First-principles data

1. ScNi$_{2}$(111)/tin dioxide (100), fit 3: r²SCAN+rVV10 closest atomic contact across the interface 1.90 Å, interfacial dipole shift -2.03 eV
2. Fm-3m Co2FeGa(110) on R-3m Ba3As2O8(01-12): r²SCAN+rVV10 closest atomic contact across the interface 2.08 Å, interfacial dipole shift 2.22 eV
3. rhodium(111)/yttrium orthosilicate (11$\bar{1}$): r²SCAN+rVV10 closest atomic contact across the interface 2.03 Å, interfacial dipole shift 1.94 eV
4. tantalum(100)/monoclinic hafnium oxide (11$\bar{1}$): r²SCAN+rVV10 closest atomic contact across the interface 2.14 Å, interfacial dipole shift 0.293 eV
5. molybdenum phosphide (0001)/NaErS$_{2}$(10$\bar{1}$4): r²SCAN+rVV10 closest atomic contact across the interface 2.50 Å, interfacial dipole shift 1.25 eV
6. zirconium(0001)/hexagonal cadmium sulfide (0001)A: r²SCAN+rVV10 closest atomic contact across the interface 2.52 Å, interfacial dipole shift 0.551 eV
7. Pm-3n V3Sn(111) on Pnma TaVO5(010): r²SCAN+rVV10 closest atomic contact across the interface 1.84 Å, interfacial dipole shift -2.18 eV
8. hexagonal cobalt(0001)/AlInAs$_{2}$(100) [zincblende (110)]: r²SCAN+rVV10 closest atomic contact across the interface 2.42 Å, interfacial dipole shift 0.729 eV